Ti3P-type SiTa3, isolated Al impurity | r2SCAN | heat of solution of Al on Si's site: -0.39 eV | heat of solution of Al on Si's site at saturation: 0.53 eV | change of volume by one atom of Al on Si's site: 3.1 Å³